First-principles data

Crystal & Functional & Remark & Result \\
\hline
amorphous Al$_{22.6}$Ti$_{14.5}$O$_{62.9}$ & r2SCAN+rVV10 & a learned potential made the glass; this method failed its lab check; its conductivities tend to be low & thermal conductivity (Allen-Feldman, 600 K) 1.72 W m-1 K-1 \\
amorphous Si$_{14.3}$Al$_{11.1}$Ti$_{6.8}$B$_{3.6}$O$_{64.2}$ & r2SCAN+rVV10 & a learned potential made the glass; this method failed its lab check; its conductivities tend to be low & thermal conductivity (Allen-Feldman, 600 K) 1.15 W m-1 K-1 \\
amorphous Sn$_{18.3}$Zn$_{11.3}$W$_{5.6}$O$_{64.8}$ & r2SCAN+rVV10 & a learned potential made the glass & electronic contribution to the dielectric constant 4.10; zero-frequency dielectric constant 13.8 \\
amorphous Si oxynitride with 27% N & r2SCAN+rVV10 & a learned potential made the glass & k$_{min}$(300 K) in the Cahill-Pohl model 1.3 W m-1 K-1; high-T Cahill-Watson-Pohl minimum thermal conductivity 1.6 W m-1 K-1; longitudinal acoustic (LA) sound velocity v$_{LA}$ 7.32 km/s; transverse acoustic velocity 4.26 km/s \\